DFT results

When the (110) facet of MgAgSn intermetallic (F-43m) (film thickness 13.7 Å) is calculated with MS-B86bl, the calculated band gap is 0.0 eV.

We ran r2SCAN+D3(BJ) on a neutral selenium-site vacancy (VSe) in LaPSe (Pnma) (24-atom cell, μi = μi(pure element)) and found that its formation energy E_f is 3.2 eV.

We ran r2SCAN+D3(BJ) on ordered HfS0.75SeTe0.25 (P3m1) and found that its D(E) averaged from about 0.4 eV below to about 0.4 eV above EF is 0.180 states/eV per atom.

When the (11-20) facet of Ti4AuAsN2 (P-6m2) (film thickness 4.6 Å) is calculated with rev-vdW-DF2 (remark: doubtful: it includes the strain energy of another functional's geometry), the surface energy σ is 2.0 J m-2.

When gallium-site tin (SnGa) in La4Ga2Al intermetallic (R-3m) (site fraction 1/8) is calculated with PET-OMAD-S (machine-learned potential), the substitution energy E_sub is -0.5 eV.

We ran DFT-r2SCAN on V8Cr intermetallic (I4/mmm) and found that its volume per atom is 13 Å³/atom.

When the (110) facet of ordered PbSnS0.5Se1.5 (P4mm) (film thickness 6.0 Å) is calculated with sX-LDA, the calculated band gap is 1.2 eV.

When the (010) surface of Ag2SiTe3 (P21/c) (7.3 Å film) is calculated with optB88-vdW, the calculated band gap is 0.5 eV.

When the palladium platinum nickel telluride PdPtNiTe6 (P312) is calculated with DFT-PBEsol (remark: doubtful: two programs disagree under PBEsol), the formation energy is -0.3 eV/atom.

When a neutral La vacancy (site 1 of 2) in SrLa2HfO6 (R3) (40-atom cell) is calculated with HISS (remark: doubtful), the calculated maximum bandgap in the neighbourhood of the Fermi energy is 3.159 eV.

We ran vdW-DF-C09 on the (100) facet of TiCoNiZn intermetallic (I-4m2) (film thickness 5.8 Å) and found that its work function φ is 4.0 eV.

When the (110) surface of Ti3FeN (Cmcm) (5.7 Å film) is calculated with DFT-r2SCAN, the mean nearest-neighbor separation is 2.060 angstrom, the film thickness measured between the outermost atomic centers is 4.644 angstrom and the minimum interatomic distance is 1.953 angstrom.

When CoPdNi5 intermetallic (R3m) is calculated with PET-OMat-S (machine-learned potential), the bulk modulus K is 196 GPa.

When KGeTe3 (P-1) is calculated with DFT-r2SCAN (remark: doubtful), the hole effective mass (harmonic mean over directions) is 0.526 m₀.

We ran DFT-PBEsol on the (110) facet of Cr8Ru intermetallic (I4/mmm) (film thickness 12.1 Å) and found that its surface energy σ is 3.7 J m-2.

When Pt3Al intermetallic (P4/mbm) is calculated with vdW-DF-cx, the D(E) averaged from about 0.4 eV below to about 0.4 eV above EF is 0.527 states/eV per atom.

We ran vdW-DF-cx on the (100) surface of ScNi2P2 (I4/mmm) (7.4 Å film) and found that its calculated band gap is 0.0 eV.

We ran AM05 on tellurium-site bromine (BrTe) in sodium lithium telluride NaLiTe (Pnma) (site fraction 1/8) (remark: doubtful) and found that its total magnetic moment per cell is 0.139 μ_B and its largest atomic spin magnetic moment is 0.003 μ_B.

We ran DFT-PBEsol on tin-site indium (InSn) in manganese tin antimonide Mn4SnSb3 (P-6m2) (site fraction 1/4) and found that its cell parameter a is 4.000 angstrom, its lattice constant c is 10.82 angstrom, its average bond length at the dopant site (6 nearest neighbors) is 2.708 angstrom and its change in average atomic volume is 0.006 %.

When RuSn2 intermetallic (I4/mcm) is calculated with DFT-r2SCAN, the D(E) averaged from about 0.4 eV below to about 0.4 eV above EF is 0.628 states/eV per atom.

When the (010) facet of silver tin telluride Ag2SnTe3 (Fdd2) (film thickness 13.5 Å) is calculated with DFT-PBEsol, the electron affinity (EA) is 4.6 eV.

We ran DFT-PBEsol on a neutral aluminum-on-gallium antisite (AlGa) (site 5 of 6) in Ga6AlBAs8 (Pm) (64-atom cell, μi = μi(pure element)) and found that its formation energy E_f is -0.2 eV.

We ran rev-vdW-DF2 on AlSe (aluminum monoselenide) (Cmcm) and found that its hole effective mass (harmonic mean over directions) is 0.400 m₀.

We ran DFT-r2SCAN on a neutral Sc vacancy in Sc3RuRh2Ga3 (P-62m) (27-atom cell) and found that its mean outward NN displacement Δr around the defect is -0.056 angstrom and its maximum host-atom displacement Δr_max is 0.122 angstrom.